Computed values

Within harmonic transition-state theory on rev-vdW-DF2, the dissociation of adsorbed RuH2(PF3) into adsorbed RuH(PF3) and H on the Al/Ru-terminated RuAl(110) surface (remark: this method missed its lab check on barriers; a ligand is bound by another atom than usual) is found to have a log10 of the forward rate constant in s⁻¹ at 200 °C of 12.4, a log10 of the forward rate constant in s⁻¹ at 300 °C of 12.6, a log10 of the forward rate constant in s⁻¹ at 400 °C of 12.7 and a common logarithm of the rate constant of the back reaction in s⁻¹ per site, at 300 °C and unit coverages of 9.3.
Within GGA-PBEsol, the band of the skeletal bend at N bonded to two C and Si (the highest in wavenumber of 3 such; one mode per cell) at the reacting site before the step O-SiH2(NEt2)* + H2O → O-SiH2(OH)* + HNEt2 (earlier: SiH2(NEt2)2 binds at O-H and loses NEt2 as HNEt2) on a-InGaZnO4 with 6.9 surface OH sites per nm² (A_cell = 1.2 nm²) (remark: not checked against measurements; one small patch, and a learned potential made the glass; rough, from few k-points) is found to have an IR intensity per cell summed over both in-plane directions of 93 km/mol.
polar o-phase (Pca21) Hf0.5Zr0.5O2(001) with CoAl(110) top and bottom contacts shorted together (8 cation planes thick, ordered alloy, CsCl-type CoAl strained to fit the film, abrupt single-domain model, polarization counted from cubic fluorite, polarized from bottom to top, with one O vacancy in the outermost layer at the bottom interface, one per 79 Å², neutral cell, planes counted from the interface that the polarization points away from) was studied in r2SCAN+rVV10 (remark: not checked against measurements; the electrode is strained by up to 6.9%), where its average Bader charge of the cations in cation plane 1 equals 2.48 e, its average Bader charge of the cations in cation plane 2 equals 2.67 e, its average Bader charge of the cations in cation plane 3 equals 2.67 e, its average Bader charge of the cations in cation plane 4 equals 2.67 e, its average Bader charge of the cations in cation plane 5 equals 2.67 e and its average Bader charge of the cations in cation plane 6 equals 2.67 e.
Within G0W0@ωB97X-D3(BJ)//ωB97X-D3(BJ), gaseous Hf(OiPr)2 (name: diisopropoxohafnium) (remark: not checked against measurements) is found to have a vertical ionization energy from occupied level 7 (counted from the HOMO, degenerate levels as one) of 13.9 eV, a vertical ionization energy from occupied level 8 (counted from the HOMO, degenerate levels as one) of 13.9 eV, a vertical ionization energy from occupied level 9 (counted from the HOMO, degenerate levels as one) of 14.9 eV, a vertical ionization energy from occupied level 10 (counted from the HOMO, degenerate levels as one) of 15.4 eV, a vertical ionization energy from occupied level 11 (counted from the HOMO, degenerate levels as one) of 15.7 eV and a vertical ionization energy from occupied level 12 (counted from the HOMO, degenerate levels as one) of 16.2 eV.
Within r2SCAN+rVV10 with HSE06 band edges, Bi incorporated on the In sublattice in ordered In0.75Al0.25As (P-43m, cubic) (ordered structure, atoms exchanged with the bulk elements) (remark: not checked against measurements) is found to have a formation energy with the Fermi level at midgap of 1.73 eV and a thermodynamically stable charge state at EF = E_VBM + Eg/2 of 1 e.
Au incorporated on the Si sublattice in 3C-silicon carbide (F-43m, cubic) (3C polytype, charge -1, spin 1, about C3v symmetry, nucleus: Si with 4 C at 1.83 to 1.89 Å, 3.16 Å from the atom with the most spin, mean of 3 alike) was studied in PBEsol on HSE06 geometries (remark: the ground state is unsure; the isotropic part lacks core polarization), where its ²⁹Si Fermi contact term equals 5.37 MHz and its ²⁹Si dipolar hyperfine coupling T (A∥ = a_iso + 2T) equals 0.09 MHz.
Sb on Hf's site in HfSiO4 (I41/amd) (net spin 1 μB at charge 0 and 0 μB at charge -1) was studied in DD-r2SCAN (remark: one charge is never the lowest (negative U); such values missed their lab check), where its PL FWHM (0 K, electron capture, initial charge 0) equals 0.68 eV and its PL band width W(0 K) for hole capture by the -1 state equals 0.61 eV.
A Zn atom (with a share of the trapped electrons; neighbours O at 1.96, 1.99 and 2.08 Å; nearest metal Zn at 2.48 Å; 1.87 Å from the defect) at an O vacancy (charge 0; the missing O was bonded to 4 Zn; nearest metals Zn at 1.5 Å, Zn at 1.5 Å, Zn at 1.9 Å, Zn at 2.4 Å and Zn at 3.4 Å) in amorphous Ga-Zn oxide (Ga:Zn = 1:5) was studied in r²SCAN (remark: such values missed their lab check; a learned potential made the glass), where its C_Q(⁶⁷Zn) equals 18.0 MHz and its η (EFG) equals 0.30.
the elementary step NiCl2* → NiCl* + Cl* on NiAl(110) (Al/Ni termination, Ni precoverage 22.4 nm⁻²) (lateral cell area: 0.94 nm²) was studied in RPBE//rev-vdW-DF2 (remark: the surface itself rearranges; the layer rearranges into a higher form than its reference, and a lower one may exist; an adsorbed state may be short-lived; the saddle has no imaginary mode on a rigid slab; the program warned about an electronic state; the saddle is mainly another motion than the bond's breaking), where its reaction barrier measured from the adsorbed reactant equals 0.72 eV.
Within r2SCAN with HSE06 band edges, Ce incorporated on the Sc sublattice in C-type scandium oxide (at the 8a Wyckoff position, CN = 6 (O), d_avg = 2.12 Å, Δμi = 0 for all exchanged species, referenced to the pure elements) (remark: not checked against measurements) is found to have a formation energy with the Fermi level at midgap of 0.81 eV and a thermodynamically stable charge state at EF = E_VBM + Eg/2 of 1 e.
Within HSE, interstitial H near the interface of Si2N2O on Si(001) (4.5 Å into the amorphous Si2N2O from interface 2, bonded to 1 N at charge +1, bonded to 1 N at charge -1, Fermi level at the VBM of Si, against H2 molecules) (remark: one site in one model; not checked against measurements) is found to have a defect formation energy in charge state 0 of 2.63 eV.
Within HISS, the H-decorated V_O near the interface between HfO2 and GaN(0001) (0.8 Å from the Ga-face GaN (0001) interface (interface 1) into the amorphous HfO2) (remark: one site in one model; the passivant doesn't stay bonded at the defect; includes a wider rearrangement of the stack; the same calculation in HSE06 missed its lab check) is found to have a defect transition level (+3/+1) above EV of GaN of 1.83 eV.
interstitial H near the interface of Si3N4 on the polar faces of Al0.25Ga0.75N (2.0 Å into the Al0.25Ga0.75N from interface 2, the N face, (000-1), of Al0.25Ga0.75N against Si3N4, bonded to 1 N at charge +1, bonded to 3 Al at charge -1) was studied in HSE (remark: one site in one model; a metastable level; this method missed its lab check), where its vertical transition level relative to the valence band maximum of Al0.25Ga0.75N, q = 0 → -1 equals 3.05 eV, its lattice relaxation energy following the vertical 0 → -1 transition equals 1.21 eV, its vertical transition level relative to the valence band maximum of Al0.25Ga0.75N, q = -1 → 0 equals 1.02 eV, its lattice relaxation energy following the vertical -1 → 0 transition equals 0.82 eV and its 1D configuration coordinate offset ΔQ, charge states 0/-1 equals 1.6 amu^½ Å.
the gas-phase dissociative ionization e⁻ + Co(CO)2(NO)(NMe3) → Co(CO)2(NMe3)⁺ + NO + 2 e⁻ was studied in r2SCAN-D4//ωB97X-D3(BJ) (remark: not checked against measurements), where its thermodynamic energy threshold E_thr at 0 K equals 8.77 eV.
Within PBEsol on HSE06 geometries, a Mo interstitial in hexagonal gallium nitride (charge +3, spin 3/2, about Cs symmetry, nucleus: Mo with 6 N at 2.04 to 2.45 Å and 5 Ga at 2.44 to 2.69 Å, part of the defect and with the most spin) (remark: not checked against measurements) is found to have an eQV_zz/h for ⁹⁵Mo of 1.04 MHz.
Within rev-vdW-DF2, cyclo[CH2CH2CH2CH2CH2] adsorbed on Si/Ti-terminated C54-TiSi2(131) (axes a < b < c) (remark: this method missed its lab check) is found to have an adsorption energy E_ads (negative = bound) of -0.79 eV and a formation energy with CH4(g) and H2(g) as reference states of 2.67 eV.
P/1H-WS2 (one P atom, pristine free-standing monolayer) (TS geometry for crossing the membrane) was studied in r2SCAN+rVV10, where its guest harmonic frequency ω (highest mode, sheet held rigid) equals 583 cm⁻¹, its 2nd highest harmonic vibrational frequency of the guest (sheet fixed) equals 572 cm⁻¹ and its harmonic frequency of the adsorbate's 3rd highest mode (substrate held fixed) equals 151 cm⁻¹.
In on Hf's site next to Nb on Hf's site in monoclinic HfO2 (P21/c) (charge +1, spin 1/2, about C1 symmetry, nucleus: In with 7 O at 2.09 to 2.34 Å, part of the defect, 2.21 Å from the atom with the most spin) was studied in DD-PBE0 on HSE06 geometries, where its e²Qq/h of ¹¹⁵In equals 108 MHz and its net unpaired spin inside the atomic Voronoi polyhedron equals -0.004 electrons.
The band of the bend of GeH bonded to three Ge (2 modes per cell) at the reacting site before the step S-H* + MoO2Cl2 → S-MoO2Cl* + HCl on Ge(100)-(2×1) with 0.5 ML SH and 0.5 ML H (one of each on every dimer, SH all on one side of the row) (A_cell = 1.3 nm²) was studied in r2SCAN+rVV10, where its harmonic band position averaged over modes with intensities as weights equals 552 cm⁻¹ and its harmonic freq. (deuterated, H → D) equals 395 cm⁻¹.
the reaction (CH3)3CNH2* → CH3C(CH2)(CH3)NH2* + H* on Mo(110) precovered with 2.3 (Cp) per nm² (1.75 nm² cell) was studied in optB88-vdW//rev-vdW-DF2 (remark: the same calculation in rev-vdW-DF2 missed its lab check on clean surfaces' barriers; any barrier to entering the layer is left out), where its apparent activation energy relative to the gas-phase reactant equals -0.34 eV.
Within HSE, a substitutional Zn impurity next to a substitutional In impurity in silicon-I (energetically preferred configuration in each charge state) is found to have a lowest eigenvalue of the elastic dipole tensor in charge state 0 (positive for lattice expansion) of 0.2 eV, a P2 (q = 0), elastic dipole tensor eigenvalue with P1 ≤ P2 ≤ P3 (positive for expansion) of 9.9 eV and an elastic dipole tensor, max. principal value (q = 0, > 0 for expansion) of 16.3 eV.
one added water molecule (whole or as two hydroxyls) in amorphous In-Ga oxide (In:Ga = 3:1) (mean over sites beside voids, Fermi level at the conduction band minimum, against water vapour) was studied in HSE (remark: a learned potential made the glass; not checked against measurements, and a related check on crystals missed; without dispersion), where its ΔEf, charge 0, non-dissociated molecule equals -0.22 eV.
gaseous CoCp(N2) (name: (cyclopentadienyl)(dinitrogen)cobalt) was studied in G0W0@ωB97X-D3(BJ)//ωB97X-D3(BJ) (remark: not checked against measurements), where its vertical ionization energy from occupied level 19 (counted from the HOMO, degenerate levels as one) equals 20.0 eV, its vertical ionization energy from occupied level 20 (counted from the HOMO, degenerate levels as one) equals 22.1 eV, its vertical ionization energy from occupied level 21 (counted from the HOMO, degenerate levels as one) equals 26.6 eV and its vertical ionization energy from occupied level 22 (counted from the HOMO, degenerate levels as one) equals 34.7 eV.
Within r2SCAN+rVV10, the band of the Si-O stretch of OH bonded to Si (mixed with the motion of the slab's own bonds; bend of OH bonded to Si; 2 modes per cell) at the reacting site before the step O-SiMe3* + MgCp2 → O-Mg(C5H5)* + Si(C5H5)Me3 (earlier: SiMe3(NMe2) binds at O-H and loses NMe2 as HNMe2) on OH-terminated α-cristobalite SiO2(101) with 4.9 single Si-OH groups per nm² (A_cell = 1.6 nm²) is found to have an average length of the stretching bonds of 1.624 angstrom, a longitudinal interatomic force constant (Cartesian IFC) of the bond of 27.3 eV/Å² and a weight of the assigned motion in the band of 58 %.
Dissolved Be in Ta (P42/mnm) was studied in PBEsol on r2SCAN geometries (remark: the same calculation in r2SCAN missed its lab check), where its equilibrium activation energy for diffusion by the interstitial mechanism, relative to its most stable site equals 2.00 eV.
A surface Zn atom (bonded to O and 2 F, and to F of the adsorbate; 0.8 Å below the adsorbate-free surface's top heavy atom) beside reacted F2 (split into 2 × F (on Zn)) on fluorinated wurtzite ZnO(10-10), with 11.9 F per nm² (coverage 0.75 per nm²) was studied in r2SCAN on r2SCAN+rVV10 geometries (remark: the surface is metastable, as it has a lower form; other products may be lower), where its Zn Bader charge (ground state) equals 1.44 e and its Bader charge on Zn in the core-hole state, including the charge of the hole equals 2.06 e.
the H-decorated V_O near the interface between Al2O3 and GaN(0001) (1.1 Å from the Ga-face GaN (0001) interface (interface 1) into the amorphous Al2O3) was studied in HISS (remark: one site in one model; a metastable level in HSE06; the passivant doesn't stay bonded at the defect; includes a wider rearrangement of the stack; the same calculation in HSE06 missed its lab check), where its defect transition level (+3/+2) above EV of GaN equals 2.79 eV and its defect transition level (+2/+1) above EV of GaN equals 0.66 eV.
A Si atom (bonded to 2 H and 2 Cl) of intact adsorbed SiH2Cl2 on bare, unpassivated (101) surface of the anatase polymorph of TiO2 (adsorbate coverage of 0.86 per nm²) was studied in PBEsol ΔSCF on r2SCAN+rVV10 geometries (remark: its lab check passed, but had no case like this; at best metastable, as a reacted form is lower), where its EB(Si 2p3/2) (adsorbate-free surface E_vac = 0, calibrated to one experimental line) equals 108.18 eV.
Within LAK with a full core hole on r2SCAN geometries, an O atom (neighbours Zn at 1.87 Å (which has 4 O), Ga at 1.95 Å (5 O), Zn at 2.07 Å (4 O), In at 2.28 Å (5 O); 2.17 Å from the defect) at an O vacancy (charge +2; the missing O was bonded to 1 In, 1 Ga and 2 Zn; nearest metals Zn at 1.9 Å, Ga at 2.0 Å, In at 2.0 Å, Zn at 2.7 Å and Zn at 3.7 Å) in amorphous In-Ga-Zn oxide (In:Ga:Zn = 2:1:1) (1 eV broadening, energy scale calibrated to ZnO's measured peak) (remark: not checked against measurements; a learned potential made the glass; includes a lasting rearrangement of the glass) is found to have an O K-edge XAS peak cross-section (1st of 2 peaks) of 1.16 Mb and an oxygen K-edge photoabsorption cross section at peak 2 of 2 of 0.45 Mb.
the reactant complex of the gas-phase ligand exchange NiCl2 + Si(CH3)3(N(CH3)2) → Ni(N(CH3)2)Cl + SiCl(CH3)3 (spin multiplicity 3) was studied in PW6B95-D3(BJ)//ωB97X-D3(BJ) (remark: not checked against measurements), where its enthalpy minus the summed enthalpies of the isolated reactants, all at 298 K equals -129.7 kJ mol⁻¹.
Within r2SCAN+rVV10, an m-Hf0.5Zr0.5O2 (001) slab in vacuum (P21/c, 6 cation layers) (2×1 lateral cell, Hf and Zr alternating plane by plane, bare surfaces, 1 Zn on Hf sites and 1 O vacancy per 53 Å² cell, dopants in the second cation layer in from the face with the lower vacuum level before doping) (remark: this method missed its lab check) is found to have a segregation energy from the film center, negative if favorable of -0.498 eV per Zn.
gaseous NbO(NH2)3 (name: triamidooxoniobium) was studied in binary-encounter-Bethe (BEB) theory on G0W0 levels//ωB97X-D3(BJ) (remark: not checked against measurements; a structure keeps a stray imaginary mode), where its total electron-impact ionization cross section at 70 eV equals 15.2 Å², its total electron-impact ionization cross section at 100 eV equals 15.0 Å², its total electron-impact ionization cross section at 200 eV equals 12.2 Å², its total electron-impact ionization cross section at 500 eV equals 7.33 Å² and its total electron-impact ionization cross section at 1000 eV equals 4.48 Å².